Simulation summary

[r2SCAN] YPtGa (Pnma): E_f = -1.20 eV per atom
[r2SCAN] K2Pt3S4 (Fmmm): mean atomic volume = 24.0 Å3/atom
[PBE] Er2Be6O9 (C2) (remark: 4f moments left out): net magnetic moment μ = 0.00 Bohr magnetons per atom
[HSE06] BaCoS2 (Cmcm): calculated band-gap energy = 2.98 eV
[r2SCAN] Co3TeSe2 (Pmmn), no spin: density = 6.57 g/cm^3, atomisation energy per atom = 3.69 eV per atom, Fermi-level density of states = 0.968 per eV per atom
[r2SCAN+rVV10] P8Cl (C2/m): density = 2.54 g/cm^3, ΔE vs. competing phases = 15 meV per atom, atomisation energy per atom = 3.41 eV per atom
[r2SCAN+U+rVV10] brannerite-type CuV2O6 (C2/m): density = 4.55 g/cm^3, ΔE vs. competing phases = -24 meV per atom
[r2SCAN+U] Mg2Mn3Fe7O16 (Cm): maximum on-site magnetic moment = 3.99 μ_B, magnetisation μ_0M = 0.49 T, ferromagnetic stabilization energy relative to the lowest competing magnetic order = -80 meV per magnetic atom